First-principles data

Task: estimate the r2SCAN-D4//ωB97X-D3(BJ) result for gaseous Mn(OH)(acac)⁻ (quintet, anion of: (acetylacetonato)(hydroxo)manganese).
Answer: ΔE$_{elec}$ (septet minus quintet) 0.28 eV